First-principles data

Calculations on B1 silver chloride(110) surface (15.4 Å film) with DFT (r2SCAN) yield a calculated energy gap of 1.51 eV. As measured, bulk AgCl (rock-salt, Fm-3m) has a band gap of 3.2 eV (300 K, indirect).

With DFT (PBEsol), we obtain for a Sn atom occupying a Ga lattice site (next to 1 As and 3 Sb) in Ga₂Al₃As₄Sb (Cm) (1 in 6) a lattice parameter along the a axis of 7.118 Å, a cell parameter along the b axis of 4.084 Å, a lattice parameter c of 16.93 Å, an avg. dopant–NN distance (4 neighbors) of 2.723 Å and a lattice volume change on a per-atom basis of 1.708 %.

Calculations on Ge₂SnSi₃N₈ (Cm) with PET-OMat-S (machine-learned potential) yield an E_f of -0.35 eV/atom.

Calculations on wurtzite mercury telluride (P6₃mc) with r2SCAN+rVV10 (remark: doubtful: it includes the strain energy of another functional's geometry) yield an E_f of -0.15 eV/atom. Experimentally, HgTe (F-43m) has a formation enthalpy of -7.6 kcal/mol (298 K).